Computed values

We ran PBEsol on ordered Mg0.5Zn0.5Mn2Se3 [Amm2] (remark: doubtful: the cell and its end members may not have kept one structure) and found that its alloy formation enthalpy from the P-62m parent compounds MgMn5Se6 and MgZn5Se6 is -2.925 meV per atom.